DFT results

Ti2TaZn6 (P6/mmm), (10-10)-oriented surface, d_slab = 12.6 Å / HSEsol / calculated band gap 0.00 eV
MnFeAl (P4/nmm), (100) surface, 4.2 Å film / PBEsol+SOC / calculated band gap 0.00 eV
AuAsTe (C2/m), (001)-oriented surface, d_slab = 13.1 Å / mTASK / calculated band gap 0.28 eV
Nb2PdSi2 (P4/mbm), (101)-oriented surface, d_slab = 12.7 Å / rev-vdW-DF2 / calculated band gap 0.00 eV